Simulation summary

| crystal | space group | functional | result |
|---|---|---|---|
| PaFeCo2O6 | #146 | r2SCAN+U | magnetisation 0.50 T |
| ZnZrGe | #129 | r²SCAN | calculated band gap 0.00 eV |
| Cu4IrZr | #216 | r²SCAN | calculated band gap with spin-orbit coupling 0.00 eV |
| Li5AlS4 | Pmmn | HSE | calculated least direct gap 4.70 eV; calculated band gap with spin-orbit coupling 4.69 eV |
| ZnCa2SrO4 | #63 | HSE | calculated band gap 4.63 eV |
| Al2Si2O9H4 | #9 | r2SCAN+rVV10 shifted to the HSE06 gap | onset of direct absorption at 1 per μm 7.28 eV; calculated onset above band gap 0.21 eV; onset of direct absorption at 10 per μm 9.21 eV; direct absorption at 589 nm 0.00 per μm; efficiency of an ideal solar cell 0.5 μm thick by direct absorption 0.0 % |
| ScNaPo2 | #166 | r2SCAN+rVV10 | electrons per atom (filled shells, Sc 3d) 1.6; band centre from the valence band top (filled shells, Sc 3d) -2.23 eV; electrons per atom (filled shells, Po 6p) 4.8; band centre from the valence band top (filled shells, Po 6p) -2.36 eV |
| Pt5Pd6Rh | #71 | r²SCAN | site moments (Rh) 1.23 μB |
| Pt4Y2Ge3Sb | #115 | r²SCAN | states at the Fermi level per eV per atom of its element (Y 4d) 0.59; states at the Fermi level per eV per atom of its element (Pt 5d) 0.53; states at the Fermi level per eV per atom of its element (Ge 4s) 0.052; states at the Fermi level per eV per atom of its element (Ge 4p) 0.42; states at the Fermi level per eV per atom of its element (Sb 5s) 0.051; states at the Fermi level per eV per atom of its element (Sb 5p) 0.30 |
| TcRb2I4Cl2 | #12 | r2SCAN+rVV10 | energy above hull 12 meV/atom; cohesive energy 3.05 eV/atom; density 4.42 g/cm³; formation energy with spin-orbit coupling -1.184 eV/atom |
| Ni3Sn2Se2 | R-3m | r²SCAN | electrons per atom (filled shells, Se 4p) 4.5; band centre from the Fermi level (filled shells, Se 4p) -4.45 eV |
| C9H5BrO2 | #4 | r2SCAN+rVV10 | electrons per atom (filled shells, Br 4p) 5.0; band centre from the valence band top (filled shells, Br 4p) -2.42 eV |
| fluorite-type PtAl2 | Fm-3m | r²SCAN | nearest neighbours (Pt–Al) 2.56 Å |
| K2CuCoF6 | P4/mmm | r2SCAN+U | colour CIELAB (L*) 30; colour CIELAB (a*) -15; colour CIELAB (b*) 6; colour CIELAB (C*) 16 |
| Zn2Mg5La | #71 | r²SCAN | shear modulus 26.3 GPa; Young's modulus 66.6 GPa; Poisson ratio 0.27; density 3.56 g/cm³; hydrostatic bulk modulus 46.9 GPa; universal anisotropy index 3.2 |
| MoGaF6 | #148 | r2SCAN+U | shear modulus 32.3 GPa; Young's modulus 73.8 GPa; Poisson ratio 0.14; density 4.56 g/cm³; hydrostatic bulk modulus 30.0 GPa; universal anisotropy index 4.7 |